DFT results

Q: What does r²SCAN, harmonic give for Ti3CdC2 [P63/mmc] (element: Cd, at: M)?
A: The RMS displacement of Cd along one axis at 0 K (r2SCAN) is 0.0408 Å and the RMS displacement of Cd along one axis at 298 K (r2SCAN) is 0.092 Å.